Computed values

compound & symmetry & case & functional & remark & result \\
\hline
Zr2CoNiSi4 & Pm & Hf substituting for Zr (next to 2 Ni, 7 Si and 4 Zr), 12.5% Hf & DFT (PBEsol) & - & a 5.196 angstrom; b lattice parameter 3.684 angstrom; length of lattice vector c 6.105 angstrom; avg. dopant–NN distance (13 neighbors) 2.978 angstrom; lattice volume change on a per-atom basis -0.076 % \\
Rb$_2$SiBrI$_5$ & I4mm & (100) face, t$_{film}$ = 7.9 Å & DFT (r2SCAN) & - & surface energy per unit area 0.1 J m⁻² \\
V$_2$MnFe & P4/mmm & - & DFT (r2SCAN) & doubtful & total magnetic moment per atom 0.2 Bohr magnetons per atom \\
TiMoSi$_2$ & Pmn2$_1$ & - & PET-MAD-S 1.6 (machine-learned potential) & doubtful: it relaxed to a cell whose proportions differ from the given one's by over 8% & shear modulus (VRH average) 98.21 GPa; Hill-averaged Young's modulus 248.1 GPa \\